First-principles data

At the LAK on r2SCAN geometries level, an O atom (bonded to 1 In and 2 Ga; 3.23 Å from the defect) at an O vacancy (charge 0; the missing O was bonded to 1 Ga and 2 Zn; nearest metals Ga at 1.5 Å, Zn at 1.7 Å, Zn at 1.9 Å, Ga at 2.7 Å and Ga at 2.7 Å) in amorphous phase of InGaZnO4 (270 K/ps quench) (remark: such values missed their lab check; a learned potential made the glass; includes a lasting rearrangement of the glass) shows a ¹⁷O quadrupole coupling constant (C_Q) of 3.15 MHz.